First-principles data

When hexagonal SrCoCu4 (space group P-6m2) is calculated with PET-OMat-S (machine-learned potential), the heat of formation is 0.04 eV/atom.
We ran vdW-DF2 on orthorhombic CoNi4 (space group Immm) and found that its average volume per atom is 11.7 Å3/atom.
As measured, Ti3Cu4 (I4/mmm) has a = 3.13, c = 19.94 Å (tetragonal). When tetragonal Ti3Cu4 (space group I4/mmm) is calculated with r2SCAN, the unit cell dimension a is 3.117 angstrom, the c is 19.83 angstrom, the mass density is 6.860 g/cm3 and the average distance from each atom to its closest neighbor is 2.576 angstrom.
When rhombohedral Sc3VIr4 (space group R-3m) is calculated with SevenNet-0 (machine-learned potential), the heat of formation is -0.87 eV/atom.
We ran HSE06 on triclinic Cu2Ga4S6IBr (space group P1) (pressure: 1.5 GPa) and found that its calculated bandgap energy is 2.30 eV.
We ran PBEsol on orthorhombic TaZr2SiGe (space group Pmc2_1) and found that its D(E) averaged from about 0.4 eV below to about 0.4 eV above E_F is 0.482 states/eV per atom.
When SnGeSe4 (space group P-42c) is calculated with TASK, the conduction-band effective mass is 0.22 m0.
When Ge3Si3N8 (space group R3) is calculated with LAK (remark: doubtful), the m_h* (harmonic average over directions) is 1.531 m0.
We ran r2SCAN on monoclinic CoPt2PdGe4 (space group Pm) and found that its calculated bandgap energy is 0.00 eV.
We ran r2SCAN on trigonal CV2 (space group P-3m1) (under uniaxial strain of +2.4% in the [0001] direction) and found that its average lateral strain is -0.391 %.
When orthorhombic Co5Ni3Pt2 (space group Amm2) (sheared by +2.25% between the [010] and [001] axes) is calculated with HSE06, the calculated bandgap energy is 0.00 eV.
When Ti4NiAg (space group P4/mmm) (+2% biaxial strain in the (110) plane) is calculated with LDA, the D(E) averaged from about 0.2 eV below to about 0.2 eV above E_F is 0.766 states/eV per atom.
When monoclinic Pb2MgZnSe4 (space group Pm) is calculated with r2SCAN, the conduction-band effective mass is 0.55 m0.
We ran HSE12 on NbWMoSe6 (space group Cm) (-1% biaxial strain in the (010) plane) and found that its calculated bandgap energy is 0.00 eV.
When tetragonal ZnRuPd6 (space group P4/mmm) is calculated with r2SCAN (remark: doubtful: the run may have ended in a false, metastable or unconverged electronic or spin state), the average volume per atom is 14.6 Å3/atom.
When orthorhombic Cs4Pb2Cl4IBr3 (space group Amm2) is calculated with MGGAC (remark: doubtful), the k (193 nm) is 0.709.